Within r2SCAN, ScAuSi in No. 216 is found to have a ρ of 7.667 g/cc, an average nearest-neighbor distance of 2.668 angstrom, a lattice parameter along the a axis of 6.162 angstrom and an average Si-site bond length (4 nearest neighbors) of 2.668 angstrom. Within r2SCAN, Cd5HgSe6 in P3m1 is found to have a ρ of 5.902 g/cc, an average nearest-neighbor distance of 2.658 angstrom, a lattice parameter along the a axis of 4.346 angstrom, a c-axis lattice parameter of 21.26 angstrom and an average Se-site bond length (4 nearest neighbors) of 2.660 angstrom. Within r2SCAN+D3(BJ), Pt3ZrS5Te3 in No. 156 is found to have a ρ of 7.713 g/cc, an average nearest-neighbor distance of 2.531 angstrom, a lattice parameter along the a axis of 3.731 angstrom, a c-axis lattice parameter of 21.78 angstrom and an average first-shell bond length around the Pt site of 2.451 angstrom. Within r2SCAN+rVV10, Sn6As5P in No. 8 is found to have a ρ of 5.621 g/cc, an average nearest-neighbor distance of 2.623 angstrom, a lattice parameter along the a axis of 16.42 angstrom, a lattice parameter b of 4.051 angstrom, a c-axis lattice parameter of 10.04 angstrom and an interaxial angle β in the conventional cell of 98.48 deg. Within PBEsol, ZrAgSn in F-43m is found to have a ρ of 7.926 g/cc, an average nearest-neighbor distance of 2.786 angstrom, a lattice parameter along the a axis of 6.434 angstrom and an average Zr-site bond length (4 nearest neighbors) of 2.786 angstrom. Within r2SCAN, LaHf2Hg3In6 in C2/m is found to have a ρ of 10.70 g/cc, an average nearest-neighbor distance of 3.056 angstrom, a lattice parameter along the a axis of 11.08 angstrom, a lattice parameter b of 6.438 angstrom, a c-axis lattice parameter of 7.772 angstrom and an interaxial angle β in the conventional cell of 91.44 deg. Cu2CdSiO4 in No. 12 was studied in r2SCAN, where its ρ equals 5.934 g/cc, its average nearest-neighbor distance equals 1.859 angstrom, its lattice parameter along the a axis equals 11.36 angstrom, its lattice parameter b equals 2.877 angstrom, its c-axis lattice parameter equals 5.723 angstrom and its interaxial angle β in the conventional cell equals 96.94 deg. Sn2Ta2O7 in C2/m was studied in r2SCAN, where its ρ equals 7.700 g/cc, its average nearest-neighbor distance equals 1.944 angstrom, its lattice parameter along the a axis equals 8.123 angstrom, its lattice parameter b equals 6.896 angstrom, its c-axis lattice parameter equals 5.484 angstrom and its interaxial angle β in the conventional cell equals 93.10 deg. In experiments on Sn2Ta2O7 (sukulaite, Fd-3m), the density is 8.33 g/cm³ (synthetic). Within r2SCAN, AgAu2Al in No. 8 is found to have a ρ of 13.14 g/cc, an average nearest-neighbor distance of 2.704 angstrom, a lattice parameter along the a axis of 9.727 angstrom, a lattice parameter b of 3.595 angstrom, a c-axis lattice parameter of 4.248 angstrom and an interaxial angle β in the conventional cell of 115.8 deg. Within r2SCAN, BaZn in No. 221 is found to have a ρ of 4.977 g/cc, an average nearest-neighbor distance of 3.528 angstrom, a lattice parameter along the a axis of 4.074 angstrom and an average Zn-site bond length (8 nearest neighbors) of 3.528 angstrom. Measurements on it find a = 4.09 Å (CsCl type). CdZnSc4O8 in No. 216 was studied in r2SCAN, where its ρ equals 4.625 g/cc, its average nearest-neighbor distance equals 2.080 angstrom, its lattice parameter along the a axis equals 8.868 angstrom and its average Sc-site bond length (6 nearest neighbors) equals 2.115 angstrom. Cu5Mg in R32 was studied in r2SCAN, where its ρ equals 7.642 g/cc, its average nearest-neighbor distance equals 2.551 angstrom, its lattice parameter along the a axis equals 4.505 angstrom, its c-axis lattice parameter equals 12.69 angstrom and its average Mg-site bond length (12 nearest neighbors) equals 2.604 angstrom. Sc4SeTe5 in No. 166 was studied in r2SCAN+rVV10, where its ρ equals 5.188 g/cc, its average nearest-neighbor distance equals 2.850 angstrom, its lattice parameter along the a axis equals 4.060 angstrom, its c-axis lattice parameter equals 60.33 angstrom and its average Sc-site bond length (6 nearest neighbors) equals 2.891 angstrom. Cs2ZrBrCl5 in No. 8 was studied in r2SCAN, where its ρ equals 3.500 g/cc, its average nearest-neighbor distance equals 2.763 angstrom, its lattice parameter along the a axis equals 12.86 angstrom, its lattice parameter b equals 7.397 angstrom, its c-axis lattice parameter equals 6.126 angstrom and its interaxial angle β in the conventional cell equals 90.62 deg. Within r2SCAN, Cd3Te2Cl2 in No. 199 is found to have a ρ of 5.258 g/cc, an average nearest-neighbor distance of 2.752 angstrom, a lattice parameter along the a axis of 9.428 angstrom and an average Cd-site bond length (4 nearest neighbors) of 2.760 angstrom. PbAlBHfSe6 in No. 146 was studied in r2SCAN, where its ρ equals 5.721 g/cc, its average nearest-neighbor distance equals 2.314 angstrom, its lattice parameter along the a axis equals 6.534 angstrom, its c-axis lattice parameter equals 21.13 angstrom, its mean interatomic distance between boron and its 3 nearest neighbouring atoms equals 1.983 angstrom and its mean interatomic distance between aluminum and its 3 nearest neighbouring atoms equals 2.457 angstrom. Mg2Sc2Ag3 in R-3m was studied in r2SCAN, where its ρ equals 5.342 g/cc, its average nearest-neighbor distance equals 2.742 angstrom, its lattice parameter along the a axis equals 4.826 angstrom, its c-axis lattice parameter equals 21.37 angstrom and its average first-shell bond length around the Ag site equals 3.017 angstrom. Within PBEsol, SrLaIr in No. 63 is found to have a ρ of 7.307 g/cc, an average nearest-neighbor distance of 2.978 angstrom, a lattice parameter along the a axis of 3.959 angstrom, a lattice parameter b of 22.79 angstrom, a c-axis lattice parameter of 4.220 angstrom and an average Ir-site bond length (2 nearest neighbors) of 2.919 angstrom. Within r2SCAN, ZrWMo in No. 107 is found to have a ρ of 11.63 g/cc, an average nearest-neighbor distance of 2.762 angstrom, a lattice parameter along the a axis of 3.227 angstrom, a c-axis lattice parameter of 10.18 angstrom and an average W-site bond length (13 nearest neighbors) of 2.973 angstrom. CaO2 in No. 15 was studied in r2SCAN, where its ρ equals 3.154 g/cc, its average nearest-neighbor distance equals 1.790 angstrom, its lattice parameter along the a axis equals 6.768 angstrom, its lattice parameter b equals 3.636 angstrom, its c-axis lattice parameter equals 6.996 angstrom and its interaxial angle β in the conventional cell equals 118.2 deg. Experiment gives CaO2 (I4/mmm) a density of 3.23 g/cm³. LuGa2N3 in No. 44 was studied in HSE06, where its ρ equals 7.568 g/cc, its average nearest-neighbor distance equals 1.987 angstrom, its lattice parameter along the a axis equals 3.326 angstrom, its lattice parameter b equals 10.09 angstrom, its c-axis lattice parameter equals 4.663 angstrom and its average Ga-site bond length (4 nearest neighbors) equals 1.972 angstrom. CuCN2 in No. 14 was studied in rVV10, where its ρ equals 4.049 g/cc, its average nearest-neighbor distance equals 1.445 angstrom, its lattice parameter along the a axis equals 5.145 angstrom, its lattice parameter b equals 6.516 angstrom, its c-axis lattice parameter equals 5.520 angstrom and its interaxial angle β in the conventional cell equals 113.4 deg. Within r2SCAN, Cd2ZnTe3 in No. 156 is found to have a ρ of 5.649 g/cc, an average nearest-neighbor distance of 2.743 angstrom, a lattice parameter along the a axis of 4.525 angstrom, a c-axis lattice parameter of 11.16 angstrom and an average Te-site bond length (4 nearest neighbors) of 2.779 angstrom. Within PBEsol, BaAgGaSn2 in No. 119 is found to have a ρ of 6.968 g/cc, an average nearest-neighbor distance of 2.971 angstrom, a lattice parameter along the a axis of 4.846 angstrom, a c-axis lattice parameter of 11.21 angstrom and an average Ag-site bond length (4 nearest neighbors) of 2.787 angstrom.